Calculated properties

1. HgB2SnO6 in R-3: PBEsol single-crystal elastic constant C33 138.7 GPa, single-crystal elastic constant C44 22.70 GPa, VRH Poisson's ratio 0.371, polycrystalline longitudinal sound velocity 5.393 km/s, polycrystalline shear wave velocity 2.442 km/s, Debye characteristic temperature from elastic data 367.8 K
2. Hf3Zn2 in P4/mmm: PBEsol single-crystal elastic constant C33 140.5 GPa, single-crystal elastic constant C44 90.03 GPa, VRH Poisson's ratio 0.317, polycrystalline longitudinal sound velocity 3.965 km/s, polycrystalline shear wave velocity 2.051 km/s, Debye characteristic temperature from elastic data 259.8 K
3. InAlPSb in P3m1, #156: PBEsol single-crystal elastic constant C33 119.6 GPa, single-crystal elastic constant C44 21.63 GPa, VRH Poisson's ratio 0.301, empirical-model Hv 3.880 GPa
4. Ti5MnRh4 in P4/mmm, #123: PBEsol single-crystal elastic constant C33 296.2 GPa, single-crystal elastic constant C44 57.49 GPa, VRH Poisson's ratio 0.356, polycrystalline longitudinal sound velocity 5.944 km/s, polycrystalline shear wave velocity 2.810 km/s, Debye characteristic temperature from elastic data 390.0 K
5. Ti3IrRh2 in P4/mmm, #123: PBEsol single-crystal elastic constant C33 312.5 GPa, single-crystal elastic constant C44 60.50 GPa, VRH Poisson's ratio 0.363, polycrystalline longitudinal sound velocity 5.489 km/s, polycrystalline shear wave velocity 2.544 km/s, Debye characteristic temperature from elastic data 350.0 K
6. In5P4Sb in I-4m2, #119: LDA single-crystal elastic constant C33 88.76 GPa, single-crystal elastic constant C44 38.08 GPa, VRH Poisson's ratio 0.297, empirical-model Hv 4.509 GPa
7. GaSnTe in R-3m: rVV10 single-crystal elastic constant C33 43.76 GPa, single-crystal elastic constant C44 10.25 GPa, VRH Poisson's ratio 0.306
8. PbCd2HgSe4 in I-42m, #121: PBEsol single-crystal elastic constant C33 53.85 GPa, single-crystal elastic constant C44 4.35 GPa, maximum zone-centre vibrational frequency of the computational cell 174.6 cm⁻¹, E_mix (ref. PbCd3Se4 and PbHg3Se4, both I-42m) 1.181 meV atom⁻¹, VRH Poisson's ratio 0.441, polycrystalline longitudinal sound velocity 2.910 km/s
9. YHI2 in R3m, #160: rVV10 single-crystal elastic constant C33 38.35 GPa, single-crystal elastic constant C44 7.79 GPa, VRH Poisson's ratio 0.261
10. ZrTiAg in P4/nmm: HSE06 single-crystal elastic constant C33 186.7 GPa, single-crystal elastic constant C44 59.43 GPa, VRH Poisson's ratio 0.316, polycrystalline longitudinal sound velocity 4.986 km/s, polycrystalline shear wave velocity 2.588 km/s, Debye characteristic temperature from elastic data 322.3 K
11. RuIr4 in R-3m, #166: PBEsol single-crystal elastic constant C33 754.1 GPa, single-crystal elastic constant C44 220.7 GPa, VRH Poisson's ratio 0.235, polycrystalline longitudinal sound velocity 5.831 km/s, polycrystalline shear wave velocity 3.430 km/s, Debye characteristic temperature from elastic data 470.6 K
12. TiTe4 in P4/mcc, #124: r2SCAN single-crystal elastic constant C33 66.96 GPa, single-crystal elastic constant C44 13.41 GPa, VRH Poisson's ratio 0.202, polycrystalline longitudinal sound velocity 3.130 km/s, polycrystalline shear wave velocity 1.912 km/s, Debye characteristic temperature from elastic data 201.7 K
13. TiNiSi in P-62m, #189: PBEsol single-crystal elastic constant C33 298.2 GPa, single-crystal elastic constant C44 138.1 GPa, VRH Poisson's ratio 0.263, polycrystalline longitudinal sound velocity 7.514 km/s, polycrystalline shear wave velocity 4.262 km/s, Debye characteristic temperature from elastic data 603.3 K
14. CaMgSc2Zn4 in R-3m: PBEsol single-crystal elastic constant C33 95.98 GPa, single-crystal elastic constant C44 32.77 GPa, VRH Poisson's ratio 0.270, polycrystalline longitudinal sound velocity 4.842 km/s, polycrystalline shear wave velocity 2.719 km/s, Debye characteristic temperature from elastic data 338.6 K
15. LiAgHgBr4 in I-4, #82: r2SCAN single-crystal elastic constant C33 15.33 GPa, single-crystal elastic constant C44 6.04 GPa, E_mix (ref. Li2HgBr4 and Ag2HgBr4, both I-4) 0.873 meV atom⁻¹, VRH Poisson's ratio 0.367, polycrystalline longitudinal sound velocity 1.981 km/s, polycrystalline shear wave velocity 0.907 km/s
16. LaSc2Ga2 in I4/mmm: PBEsol single-crystal elastic constant C33 127.2 GPa, single-crystal elastic constant C44 44.80 GPa, VRH Poisson's ratio 0.269, polycrystalline longitudinal sound velocity 4.736 km/s, polycrystalline shear wave velocity 2.662 km/s, Debye characteristic temperature from elastic data 308.5 K
17. ZnCN2 in R-3m, #166: PBEsol single-crystal elastic constant C33 412.6 GPa, single-crystal elastic constant C44 10.77 GPa, VRH Poisson's ratio 0.377
18. Zr3IrGa5 in P-62m, #189: PBEsol single-crystal elastic constant C33 228.6 GPa, single-crystal elastic constant C44 108.2 GPa, VRH Poisson's ratio 0.271, polycrystalline longitudinal sound velocity 5.228 km/s, polycrystalline shear wave velocity 2.929 km/s, Debye characteristic temperature from elastic data 377.6 K
19. Zr2Nb3Fe in R-3m, #166: HSE06 single-crystal elastic constant C33 245.5 GPa, single-crystal elastic constant C44 63.92 GPa, VRH Poisson's ratio 0.328
20. Hf2PtNiSi2 in R3m, #160: PBEsol single-crystal elastic constant C33 288.6 GPa, single-crystal elastic constant C44 76.71 GPa, VRH Poisson's ratio 0.300, polycrystalline longitudinal sound velocity 5.018 km/s, polycrystalline shear wave velocity 2.683 km/s, Debye characteristic temperature from elastic data 346.5 K
21. PdNi2Ge2Si in P4mm, #99: r2SCAN single-crystal elastic constant C33 269.6 GPa, single-crystal elastic constant C44 53.05 GPa, VRH Poisson's ratio 0.347, polycrystalline longitudinal sound velocity 5.160 km/s, polycrystalline shear wave velocity 2.495 km/s, Debye characteristic temperature from elastic data 347.1 K
22. HfTi3Zr4O4 in P3m1, #156: r2SCAN single-crystal elastic constant C33 312.4 GPa, single-crystal elastic constant C44 105.7 GPa, E_mix (ref. HfZrO and TiZrO, both P3m1) 5.278 meV atom⁻¹, VRH Poisson's ratio 0.256, polycrystalline longitudinal sound velocity 6.648 km/s, polycrystalline shear wave velocity 3.806 km/s
23. SiSbTe3 in R-3, #148: rVV10 single-crystal elastic constant C33 30.54 GPa, single-crystal elastic constant C44 12.27 GPa, VRH Poisson's ratio 0.279
24. HfTa2NbC4 in R3m, #160: PBEsol single-crystal elastic constant C33 559.1 GPa, single-crystal elastic constant C44 256.5 GPa, VRH Poisson's ratio 0.214, polycrystalline longitudinal sound velocity 6.963 km/s, polycrystalline shear wave velocity 4.201 km/s, Debye characteristic temperature from elastic data 617.2 K